First-principles data

An In atom (bonded to 6 O; 2.52 Å from the defect) at an O vacancy holding one H (charge -1; as H on metal; the missing O was bonded to 2 In and 2 Ga; nearest metals In at 1.5 Å, Zn at 1.7 Å, In at 2.3 Å, Ga at 2.8 Å and Ga at 3.7 Å) in amorphous In-Ga-Zn-O (In:Ga:Zn = 4:2:3) was studied in r²SCAN (remark: such values missed their lab check, which had only other elements; a learned potential made the glass; metals trap two of the electrons, and in HSE06 such forms are almost never as stable as charge +1), where its QCC C_Q for In-115 equals -139 MHz and its quadrupolar asymmetry equals 0.39.

Within ωB97M-V//ωB97X-D3(BJ), gaseous Al(vinyl) (name: vinylaluminium) (remark: more diffuse functions might bind the anion more; the ion is at best metastable) is found to have a contribution of aluminum 3p atomic orbitals to the molecular orbital holding the excess electron in the relaxed anion of 83 %, a contribution of carbon 2p atomic orbitals to the molecular orbital holding the excess electron in the relaxed anion of 16 % and a r_rms of the extra electron's orbital in the relaxed anion of 2.9 Å.

Within PBE0-D3(BJ), gaseous [GeCl2]2 is found to have a permanent electric dipole moment of 1.14 D, a HOMO energy level of -7.93 eV, a calculated HOMO-LUMO energy gap of 5.69 eV, a ZPVE of 14.1 kJ mol⁻¹, a S°(298 K) of 428 J/(mol K) and a harmonic IR peak position of the most intense band of 247 cm-1.

Within transition-state theory on rev-vdW-DF2//r²SCAN+rVV10, the reaction [C8H17S]* + Mo(CO)6 → [C8H17S]Mo(CO)5* + CO at a full inhibitor layer of 1-octanethiol (bound by OctSH → C8H17S* + ½ H2; 5.9 per nm²), less one molecule per cell, on Mo (110), bare (1.54 nm² cell, gas at 10 Pa) (remark: not checked against measurements; a structure isn't fully relaxed; from a constrained structure, not a true saddle; the reference layer relaxed to a lower form; with estimated vibrations) is found to have an Arrhenius activation energy E_a with the adsorbed state as initial state, T = 250 °C of 3.02 eV, a log10(k/s⁻¹) from the adsorbed state at 250 °C of -20.2 and a log10 of the reaction probability per impingement at T = 250 °C of -35.3.

the gas-phase reaction SiCl3CH2CHCH2 → CH2CHCH2 + SiCl3 was studied in RPBE//PBE0-D3(BJ) (remark: not checked against measurements), where its molar reaction enthalpy at 298 K equals 252.2 kJ mol⁻¹.

Within HSE, Ge on Si's site with added H near the interface of amorphous SiO2 on amorphous InGaZnO4 (model 2) (2.5 Å into the amorphous SiO2 from interface 1) (remark: one site in one model; not checked against measurements) is found to have a H dissociation energy to interstitial H 5.0 Å into a-SiO2, E_F at the VBM of a-InGaZnO4 of 0.58 eV, a hydrogen binding energy with respect to interstitial H 5.0 Å into amorphous SiO2 (positive = bound), Fermi level in the middle of the amorphous InGaZnO4 band gap of 0.58 eV and an E_b (positive if bound) vs. interstitial H 5.0 Å into amorphous SiO2, E_F at the conduction band minimum of amorphous InGaZnO4 of 0.58 eV.

The point defect Ti(Hf) in hafnium orthosilicate (HfSiO4) in No. 141 (charge 0, atom: O with 1 Si at 1.63 Å, 1 Ti at 2.04 Å and 1 Hf at 2.29 Å, 2.0 Å from the defect) was studied in HSE06 ΔSCF on r²SCAN geometries (remark: such values missed their lab check), where its ΔBE(O 1s) vs. defect-free bulk equals -0.12 eV.

The reaction Hf(NMe2)4 → C8H23HfN4* + H* (by C-H scission; Hf(NMe2)4 = tetrakis(dimethylamido)hafnium) at a full inhibitor layer of isopropanol (bound by iPrOH → C3H7O* + ½ H2; 4.0 per nm²), less one molecule per cell, on W (110), bare (1.48 nm² cell) was studied in optB88-vdW//r²SCAN+rVV10 (remark: not checked against measurements; from a constrained structure, not a true saddle), where its energy of the transition state with respect to the separated reactants equals 0.19 eV, its activation barrier relative to the adsorbed state equals 1.06 eV and its shift of the transition-state energy by the inhibitor, inhibited less uninhibited surface, each at its best site equals 3.11 eV.